First-principles data

With r²SCAN, we obtain for an O atom (bonded to 1 In and 2 Ga; 3.78 Å from the defect) at interstitial H (charge -1; as H on metal; nearest metals Ga at 1.5 Å, Ga at 2.6 Å, Ga at 2.7 Å, In at 2.8 Å and Ga at 3.1 Å) in a-InGaO (In:Ga = 1:5) (remark: such values missed their lab check; a learned potential made the glass; usually not the lowest form at this charge; includes a lasting rearrangement of the glass) a C_Q(¹⁷O) of 4.87 MHz and a quadrupole asymmetry parameter η of 0.75.

With HSE06 on r2SCAN geometries, we obtain for an O atom (bonded to 2 Ga and 1 Zn; 2.98 Å from the defect) at an O vacancy holding two H (charge 0; as two H on metals; the missing O was bonded to 3 Ga; nearest metals Ga at 1.8 Å, Ga at 2.1 Å, Ga at 2.2 Å, Ga at 3.1 Å and Zn at 3.4 Å) in amorphous Ga-Zn oxide (Ga:Zn = 5:1) (remark: such values missed their lab check; a learned potential made the glass; the sign means little, as η is near 1) a C_Q(¹⁷O) of 5.21 MHz.

With LAK on r2SCAN geometries, we obtain for an O atom (bonded to 2 Ga and 1 Zn; 2.82 Å from the defect) at interstitial H (charge +1; as a hydroxyl; nearest metals Ga at 2.5 Å, In at 2.6 Å, In at 2.8 Å, In at 3.1 Å and In at 3.3 Å) in In-Ga-Zn oxide (amorphous, 3:2:1 metal atomic ratio) (remark: such values missed their lab check; a learned potential made the glass) a C_Q(¹⁷O) of 5.33 MHz.

Calculations on an O atom (bonded to 2 In and 1 Ga; 2.86 Å from the defect) at interstitial H (charge -1; as H on metal; nearest metals Ga at 1.7 Å, In at 1.9 Å, In at 2.4 Å, Ga at 2.9 Å and Ga at 3.4 Å) in a-InGaO (In:Ga = 1:2) with LAK on r2SCAN geometries (remark: such values missed their lab check; a learned potential made the glass; usually not the lowest form at this charge) yield a C_Q(¹⁷O) of 4.65 MHz.

With r²SCAN, we obtain for an O atom (bonded to 2 In and 1 Ga; 3.43 Å from the defect) at an O vacancy (charge +2; the missing O was bonded to 3 Ga; nearest metals Ga at 2.2 Å, Ga at 2.5 Å, Ga at 2.6 Å, Ga at 2.8 Å and Ga at 3.1 Å) in a-InGaO (In:Ga = 2:1) (remark: such values missed their lab check; a learned potential made the glass; the structure isn't a minimum in HSE06) a C_Q(¹⁷O) of 4.89 MHz and a quadrupole asymmetry parameter η of 0.27.

Calculations on an O atom (bonded to 1 In and 2 Ga at 1.86 to 2.30 Å) in In-Ga-Zn oxide (amorphous, 2:3:1 metal atomic ratio) (quenched, defect-free, sample ID 5) with r²SCAN (remark: such values missed their lab check; a learned potential made the glass) yield a C_Q(¹⁷O) of 5.82 MHz and a quadrupole asymmetry parameter η of 0.16.

With LAK on r2SCAN geometries, we obtain for an O atom (bonded to 3 In and 1 Ga; 3.77 Å from the defect) at an O vacancy holding one H (charge +1; as H on metal; the missing O was bonded to 2 In and 2 Ga; nearest metals Ga at 1.6 Å, In at 2.2 Å, In at 2.3 Å, Ga at 2.6 Å and Ga at 3.6 Å) in a-InGaO (In:Ga = 1:1) (remark: such values missed their lab check; a learned potential made the glass) a C_Q(¹⁷O) of -3.22 MHz.

Calculations on an O atom (bonded to 1 In, 1 Ga and 2 Zn; 3.97 Å from the defect) at an O vacancy holding one H (charge -1; as H on metal; the missing O was bonded to 1 In, 1 Ga and 2 Zn; nearest metals Ga at 1.7 Å, Zn at 1.9 Å, In at 2.1 Å, Zn at 2.2 Å and Zn at 3.4 Å) in a-InGaZnO4 obtained at a quenching rate of 270 K ps⁻¹ with LAK on r2SCAN geometries (remark: such values missed their lab check; a learned potential made the glass; metals trap two of the electrons, and in HSE06 such forms are almost never as stable as charge +1) yield a C_Q(¹⁷O) of -2.51 MHz.

With r²SCAN, we obtain for an O atom (bonded to 3 In and 1 Zn; 2.57 Å from the defect) at an O vacancy (charge 0; the missing O was bonded to 1 In, 1 Ga and 2 Zn; nearest metals Ga at 1.6 Å, In at 1.6 Å, Zn at 2.7 Å, Zn at 2.9 Å and Ga at 3.1 Å) in In-Ga-Zn oxide (amorphous, 1:1:2 metal atomic ratio) (remark: such values missed their lab check; a learned potential made the glass) a C_Q(¹⁷O) of -2.04 MHz and a quadrupole asymmetry parameter η of 0.81.

Calculations on an O atom (bonded to 1 In and 2 Zn at 1.90 to 2.09 Å) in a-InZnO (In:Zn = 1:5) (quenched, defect-free, sample ID 3) with r²SCAN (remark: such values missed their lab check; a learned potential made the glass) yield a C_Q(¹⁷O) of 2.55 MHz and a quadrupole asymmetry parameter η of 0.64.

With HSE06 on r2SCAN geometries, we obtain for an O atom (bonded to 2 Ga and 1 Zn at 1.85 to 1.95 Å) in a-GaZnO (Ga:Zn = 2:1) (quenched, defect-free, sample ID 6) (remark: such values missed their lab check; a learned potential made the glass) a C_Q(¹⁷O) of -3.73 MHz.

Calculations on an O atom (bonded to 2 Ga and 2 Zn at 1.89 to 2.11 Å) in amorphous Ga-Zn oxide (Ga:Zn = 1:1) (defect-free, quenched sample 7) with HSE06 on r2SCAN geometries (remark: such values missed their lab check; a learned potential made the glass) yield a C_Q(¹⁷O) of 2.80 MHz.

With r²SCAN, we obtain for an O atom (bonded to 1 In, 1 Ga and 1 Zn at 1.87 to 2.12 Å) in In-Ga-Zn oxide (amorphous, 2:1:3 metal atomic ratio) (quenched, defect-free, sample ID 4) (remark: such values missed their lab check; a learned potential made the glass) a C_Q(¹⁷O) of 5.74 MHz and a quadrupole asymmetry parameter η of 0.28.

Calculations on an O atom (bonded to 3 Ga at 1.83 to 2.04 Å) in In-Ga-Zn oxide (amorphous, 1:4:1 metal atomic ratio) (quenched, defect-free, sample ID 5) with HSE06 on r2SCAN geometries (remark: such values missed their lab check; a learned potential made the glass) yield a C_Q(¹⁷O) of 4.38 MHz.

Calculations on an O atom (bonded to 3 In and 1 Zn; 3.07 Å from the defect) at an O vacancy (charge +2; the missing O was bonded to 3 In; nearest metals In at 2.3 Å, In at 2.5 Å, In at 3.2 Å, In at 3.6 Å and In at 3.7 Å) in amorphous In-Zn oxide (In:Zn = 5:1) with HSE06 on r2SCAN geometries (remark: such values missed their lab check; a learned potential made the glass; includes a lasting rearrangement of the glass) yield a C_Q(¹⁷O) of 1.95 MHz.

Calculations on an O atom (bonded to 3 In; 2.81 Å from the defect) at an O vacancy holding one H (charge -1; as H on metal; the missing O was bonded to 3 In; nearest metals In at 1.8 Å, In at 2.2 Å, In at 2.2 Å, In at 2.9 Å and In at 3.6 Å) in amorphous In-Ga-Zn oxide (In:Ga:Zn = 10:1:1) with r²SCAN (remark: such values missed their lab check; a learned potential made the glass; it may ionize in a larger cell; metals trap two of the electrons, and in HSE06 such forms are almost never as stable as charge +1) yield a C_Q(¹⁷O) of 6.04 MHz and a quadrupole asymmetry parameter η of 0.26.